Computed values

r²SCAN predicts that Sr2CrRuO8 (I-4m2, No. 119) has a largest atomic moment of 0.79 μB, a magnetisation of 0.00 T and a lead of parallel spins over the best other order of -5 meV per magnetic atom.
r²SCAN predicts that Li$_2$AuSn (F$\bar{4}$3m) has a density of 8.05 g/cm³, a cohesive energy of 3.01 eV/atom and a states at Fermi level of 0.245 per eV per atom.
r²SCAN+rVV10 gives Sr$_2$MgSb$_2$ (P4$_2$/mcm) a density of 4.43 g/cm³, an energy above competing phases of 68 meV/atom and a cohesive energy of 3.31 eV/atom.
r²SCAN gives Cs4PdTe2Cl2 (Cmmm) an electronic permittivity by r2SCAN of 5.01.